First-principles data

Crystal; Case; Theory; Remark; Result
dissociative electron ionisation of an isolated Sc(OH)2 molecule into Sc(OH)⁺, neutral OH and 2 outgoing electrons; -; PBE0-D3(BJ)//ωB97X-D3(BJ); not checked against measurements; thermochemical onset at 0 K 11.24 eV
aqueous-phase ligand exchange [Cu(H2O)4]⁺ + C6H4N3⁻ → [Cu(C6H4N3)(H2O)] + 3 H2O; ligand, in any protonation state: benzotriazole; PBE0-D3(BJ)/SMD//B3LYP-D4 with no outer waters; "the same calculation in ωB97M-V/SMD missed its lab check; the method's mean absolute error on like measurements is 8.8 log units"; log10 of the stability constant at 25 °C 13.4
an O vacancy near the interface of amorphous Al2O3 on amorphous InGaZn4O7; 0.1 Å into the amorphous Al2O3 from interface 1, at a site bonded to 2 Al + 2 Zn, Fermi level at the VBM of amorphous InGaZn4O7, against O2 molecules; HSE06; "one site in one model; not checked against measurements"; ΔH_f (q = +1) 2.75 eV
Cu atom inserted into amorphous Ta3N5; total charge +2, sample mean over the set of cells; r²SCAN+rVV10 on r²SCAN geometries; "not checked against measurements; a learned potential made the glass; charge or spin leaves the guest in some cells"; diffusion barrier for 10 Å of travel starting at the global-minimum site 2.09 eV
H-covered Si(001)-2×1 with unrebonded SB steps; "reaction Si3H8(g) + H* → SiH3* + Si2H6(g) (exchange with a surface group; the molecule's Si atom gives one of its own H atoms to the leaving group, and takes the surface's) at a surface Si atom at a step's edge, 4.73 nm² cell"; transition-state theory on rev-vdW-DF2//r²SCAN+rVV10; not checked against measurements; "log10 of the rate in s⁻¹ per unoccupied site for gas-phase reactant at 1 Torr crossing the barrier at 400 °C -8.0; log10 of the rate in s⁻¹ per unoccupied site for gas-phase reactant at 1 Torr crossing the barrier at 600 °C -5.8; log10 of the rate in s⁻¹ per unoccupied site for gas-phase reactant at 1 Torr crossing the barrier at 800 °C -4.4; log10 of the rate in s⁻¹ per unoccupied site for gas-phase reactant at 1 Torr crossing the barrier at 1000 °C -3.4; log10(k/s⁻¹) from the adsorbed state at 400 °C 1.3; log10(k/s⁻¹) from the adsorbed state at 600 °C 3.8"
InGaZnO4 (amorphous, quench rate = 270 K/ps); "In atom (bonded to 6 O; 3.64 Å from the defect) at an O vacancy (charge +2; the missing O was bonded to 1 In and 2 Ga; nearest metals Ga at 2.1 Å, In at 2.2 Å, Ga at 2.4 Å, Zn at 3.0 Å and Ga at 3.0 Å)"; r²SCAN; "not checked against measurements; a learned potential made the glass; includes a lasting rearrangement of the glass; without the cell's charged background, about 0.2 eV higher per unit of positive charge; with the core hole its sign may differ"; "initial-state ΔBE(In 1s) vs. the In mean in the defect-free film 0.33 eV; initial-state contribution to the In 1s binding energy shift, referenced to the same atom with no defect present 0.19 eV"
a free-standing (100) film of 6 cation layers cut from polar orthorhombic (Pca21) HfO2; polar axis c, 1×2 cell, bare, doped with 1 Al for Hf and 1 interstitial H per 51 Å² cell, dopants in the second cation layer; LDA on r²SCAN+rVV10 geometries; "the same calculation in r2SCAN+rVV10 missed its lab check; includes a lasting rearrangement of the host; the doped film is only metastable with the dopants in the middle"; energy change on moving Al from the slab center to the given site (negative if downhill) -1.073 eV per Al
(10-10) slab in vacuum with 6 cation layers cleaved from bulk wurtzite GaN (space group P6_3mc); 2×1 slab, coverage of 3 HF per 33 Å² on each face; r²SCAN+rVV10; "not checked against measurements; some molecules are loosely bound and turn easily; sensitive to the arrangement of H"; "unsigned vacuum potential jump ΔV_vac between opposite faces 0.00 eV; ionisation energy change ΔIE from the bare film (bulk band-edge reference, two-face average) 2.11 eV"
complexation equilibrium [Pb(H2O)6]²⁺ + HPO4²⁻ ⇌ [Pb(HPO4)(H2O)3] + 3 H2O in water; ligand, in any protonation state: phosphate; PBE0-D3(BJ)/SMD//B3LYP-D4 with no outer waters; "the same calculation in ωB97M-V/SMD missed its lab check; the method's mean absolute error on like measurements is 8.8 log units"; log10 of the stability constant at 25 °C 16.5
loss of one Cl atom from adsorbed SiBrCl3 to the surface, forming SiBrCl2* and Cl*, on Si-terminated TaSi2(10-12); -; harmonic transition-state theory on RPBE//rev-vdW-DF2; the reactant is unbound in this method, so this means little; "log10 k_fwd (s⁻¹) at 200 °C 4.5; log10 k_fwd (s⁻¹) at 300 °C 5.9; log10 k_fwd (s⁻¹) at 400 °C 6.8"
amorphous HfO2 with 6.7 OH per nm²; "reaction O-H* + HfCp2Cl2 → O-Hf(C5H5)2Cl* + HCl (HfCp2Cl2 = dichlorobis(cyclopentadienyl)hafnium) at a full inhibitor layer of butanethiol (bound by BuSH + OH* → C4H9S* + H2O; 3.3 per nm²), 1.19 nm² cell, gas at 10 Pa"; transition-state theory on ωB97M-V//r²SCAN+rVV10; "not checked against measurements; a surface atom is drawn up, over an unknown barrier; from a constrained structure, not a true saddle; one patch of a glass that a learned potential made; the products lie above the transition state; the top may be a constrained point on the way into the layer; with estimated vibrations"; "common logarithm of the net per-site reaction rate in s⁻¹ at 150 °C, competition from other reactions ignored -12.4; common logarithm of the net per-site reaction rate in s⁻¹ at 250 °C, competition from other reactions ignored -9.9; common logarithm of the net per-site reaction rate in s⁻¹ at 350 °C, competition from other reactions ignored -8.5"
a-InGaZnO (In:Ga:Zn = 1:3:6); O atom (bonded to 1 Ga and 2 Zn at 1.83 to 1.92 Å), quenched sample no. 1, free of defects; LAK on r²SCAN geometries; "such values missed their lab check; a learned potential made the glass"; ¹⁷O NMR quadrupolar coupling parameter C_Q 4.09 MHz
F diffusion toward the bulk at the Si-terminated CoSi2(111) surface; adsorbed fluorine at 4.0 atoms per nm² (2 per cell), only the most loosely bound atom leaving the adlayer, from its most favorable surface site to its most favorable site at most 2.58 Å below the surface; rev-vdW-DF2 + harmonic transition-state theory; "not checked against measurements; the thin clean slab is slightly more stable with its upper planes slid"; "log₁₀(k/s⁻¹) at 200 °C -33.4; log₁₀(k/s⁻¹) at 300 °C -25.4; log₁₀(k/s⁻¹) at 400 °C -19.8"
monoclinic gallium sesquioxide; Zn on the Ga site (Zn_Ga), charge 0, spin 1/2, on the Ga site with 4 O at a mean 1.84 Å, about Cs symmetry, nucleus: Ga with 6 O at 1.94 to 2.09 Å, 3.71 Å from the atom with the most spin; r²SCAN on HSE06 geometries; -; "⁶⁹Ga quadrupole coupling constant 13.0 MHz; integrated spin magnetization in the atom's Voronoi volume 0.000 electrons"
bixbyite diindium trioxide; S on the O site (S_O), charge +1, spin 1/2, about C1 symmetry, nucleus: O with 4 In at 2.13 to 2.26 Å, 3.12 Å from the atom with the most spin; HSE06; this charge is never the stable one; "oxygen-17 hyperfine interaction tensor eigenvalue closest to zero -6.76 MHz; principal component of A(¹⁷O) with the second-largest magnitude -7.16 MHz; largest-magnitude principal value of the ¹⁷O hyperfine tensor -30.1 MHz; core-polarization contribution to the ¹⁷O isotropic hyperfine coupling constant 6.38 MHz"
clean α-Al2O3(0001); C atom (bonded to 2 H, O and C) of intact adsorbed EtOH, at a coverage of 0.73/nm²; r²SCAN ΔSCF on r²SCAN+rVV10 geometries; -; C 1s XPS binding energy referred to the vacuum level of the surface before adsorption and calibrated to a single measured peak 292.58 eV
monolayer GeS in the SnS structure; uniaxial strain ε = -2% (armchair), other in-plane axis fixed, optimized from a polar initial guess; LDA; not checked against measurements; "σ_AC (2D stress along armchair, positive for tension) -0.70 N/m; zigzag component of the 2D stress (tension taken as positive) -0.66 N/m"
bare Mo(110) slab; diethyl sulfide adsorbed, 1.12 nm² supercell; RPBE//r²SCAN+rVV10; not checked against measurements; molecular E_ads, negative for exothermic adsorption -0.97 eV
gas-phase dissociative electron attachment e⁻ + SnCl3(OtBu) → SnCl2(OtBu) + Cl⁻; -; r²SCAN-D4//ωB97X-D3(BJ); not checked against measurements; thermochemical onset at 0 K -0.07 eV
gaseous TaI2⁻; triplet, anion of: tantalum diiodide; ωB97X-D3(BJ); a ground state's spin is unsure; ZPE 0.027 eV
isolated Te⁰–Ta⁰ atom pair; most stable electronic state found, E = 0 for the dissociated atoms; scalar-relativistic MP2; "not checked against measurements; lacks spin-orbit coupling, which matters here"; "pair interaction energy at an interatomic distance of 1.8 Å 6.526 eV; pair interaction energy at an interatomic distance of 2 Å -0.633 eV; pair interaction energy at an interatomic distance of 2.2 Å -3.340 eV"
Ir(111) with Cr in a quarter of its top layer; -; r²SCAN+rVV10; "the program warned about an electronic state; the added element's arrangement is assumed"; work function φ 5.4 eV
non-crystalline In-Zn oxide of metal composition In:Zn = 2:1; "In atom (bonded to 7 O; to 5 O without the defect; 2.31 Å from the defect) at interstitial H (charge -1; as a hydroxyl; nearest metals In at 2.3 Å, Zn at 2.3 Å, In at 2.4 Å, In at 2.5 Å and In at 2.9 Å)"; HSE06 on r²SCAN geometries; "such values missed their lab check, which had only other elements; a learned potential made the glass; it may ionize in a larger cell; metals trap two of the electrons, and in HSE06 such forms are almost never as stable as charge +1; includes a lasting rearrangement of the glass"; indium-115 quadrupolar coupling C_Q -307 MHz
Sc-Ta co-doped m-Hf0.5Zr0.5O2 (P21/c), 6.25 cat% Sc and 6.25 cat% Ta; σ = 0, single SQS configuration, Hf14Zr14Sc2Ta2O64; r²SCAN; not checked against measurements; E − E_Pca2_1 -56.1 meV per formula unit